At the DFT (PBEsol) level, C₃Hf₂V (space group Immm, no. 71) shows a formation enthalpy of -0.71 eV/atom.
At the DFT (PBE) level, a (001)-oriented surface of HfNbO₄ (space group P2₁/c, no. 14) (8.0 Å slab) shows an electronic DOS in a window of about ±0.2 eV centered on the Fermi energy of 0.627 states/eV per atom.
At the DFT (PBEsol) level, a (101̄0)-oriented surface of Al₃NbTi₂ (space group P3̄m1, no. 164) (11.7 Å slab) shows an average distance from each atom to its closest neighbor of 2.653 Å, a geometric slab thickness excluding atomic radii of 10.62 Å and a shortest interatomic contact of 2.590 Å.
At the vdW-DF-cx level, a sheet of Ta2PdSe6 (space group C2/m) (2 layers) shows a WF of 5.26 eV.
According to PET-OMat-S (machine-learned potential), a neutral Te-site vacancy (V_Te) in ordered NbS₁.₅Te₀.₅ (space group P3m1, no. 156) (24-site supercell, all Δμ = 0 relative to the elemental phases) (remark: doubtful: it includes the strain energy of another functional's geometry) has an E_f of 1.27 eV.
According to r2SCAN meta-GGA, the (010) surface of In4P3As (space group Cm) (4.2 Å film) has a computed energy gap of 2.24 eV.
According to PW91, a (001)-oriented surface of rock-salt AgCl (16.3 Å slab) (remark: doubtful: it includes the strain energy of another functional's geometry) has an E_surf of 0.11 J m-2.
According to DFT (PBEsol), the (010) surface of GeSiO4 (space group P21/c) (8.7 Å film) has an electron affinity χ of 5.58 eV.
According to HSE06@PBE, a (101̄0)-oriented surface of α-BeO (4.7 Å slab) has an ionization potential of 8.25 eV.
According to HSE06 hybrid DFT, a (101̄0)-oriented surface of h-MgO (space group P6₃/mmc, no. 194) (18.3 Å slab) has a computed Eg (direct) of 4.541 eV. Experimentally, bulk MgO (Fm-3m) has a band gap of 8.0 eV (probably optical gap).
At the PET-OMat-S (machine-learned potential) level, a Cl-on-Se substitution (Cl_Se) in ordered ZnSe₀.₅Te₀.₅ (space group R3m, no. 160) (1/7 substitution) shows an energy of substitution of 0.32 eV.
At the PBEsol0 level, beta-Mn₂O₇V₂ (space group C2/m, no. 12) (remark: not the ground state) shows a magnetic moment of 0.91 μB/atom.
According to r2SCAN meta-GGA, Ga substituting for Si (next to 2 Ge and 2 Si) in Si2CGe (space group Pmm2) (1 in 16) has an energy of substitution of 0.29 eV.
At the r2SCAN meta-GGA level, Au₂In₃Sn (space group R3̄m, no. 166) shows a lattice constant a of 4.670 Å and a c of 45.80 Å.
According to DFT (PBEsol), AgBr₆InK₂ (space group Fm3̄m, no. 225) has a crystal density of 4.087 g/cm³, an average distance from each atom to its closest neighbor of 2.914 Å, a lattice constant a of 10.82 Å and an average nearest-neighbor distance around K (CN = 12) of 3.827 Å.
At the PBE+D3(BJ) level, an atomically thin sheet of HfPtS₄ (space group P2/m, no. 10) (2 ML) shows an average distance from each atom to its closest neighbor of 2.426 Å, a geometric thickness (center to center of the outermost atoms) of 8.635 Å and an average layer spacing d_avg of 5.565 Å.